DFT results

Within r2SCAN on HSE06 geometries, the germanium–strontium complex (Ge_Zr–Sr_Zr) in monoclinic zirconia (charge -1, spin 1/2, about C1 symmetry, nucleus: Zr with 7 O at 2.07 to 2.21 Å, 2.16 Å from the atom with the most spin) (remark: this charge is never the stable one; the isotropic part lacks core polarization; in a test radical the isotropic part was over 25% off the all-electron value) is found to have an axial ⁹¹Zr hyperfine coupling b (A∥ = a + 2b) of 0.32 MHz.